DFT results

Formula	System	Theory	Remark	Adsorption energy ΔE_ads (exothermic negative) [eV]
N2H4 adsorbed on Ru(0001) precovered with 1.9 (MeCp) per nm²	1.59 nm² cell	r2SCAN+rVV10//rev-vdW-DF2	the same calculation in rev-vdW-DF2 missed its lab check on clean surfaces	-1.24